Crystal  Space group  Method  Result
Ta-V-W compound TaV5W6  Immm  DFT-r2SCAN  partial DOS of Ta 5d states at E_F per eV and Ta atom 0.48; partial DOS of V 3d states at E_F per eV and V atom 0.82; partial DOS of W 5d states at E_F per eV and W atom 0.62
Ca-Mg-Au-Al compound CaMg2Au4Al  R-3m  DFT-r2SCAN  partial DOS of Ca 3d states at E_F per eV and Ca atom 0.50; partial DOS of Au 5d states at E_F per eV and Au atom 0.064; partial DOS of Al 3p states at E_F per eV and Al atom 0.48
V4RuIr5  P4/mmm  DFT-r2SCAN  partial DOS of V 3d states at E_F per eV and V atom 1.29; partial DOS of Ru 4d states at E_F per eV and Ru atom 1.18; partial DOS of Ir 5d states at E_F per eV and Ir atom 0.55
Np-Mn compound NpMn2  Fd-3m  DFT-r2SCAN  partial DOS of Np 6d states at E_F per eV and Np atom 0.33; partial DOS of Np 5f states at E_F per eV and Np atom 1.40; partial DOS of Mn 3d states at E_F per eV and Mn atom 0.46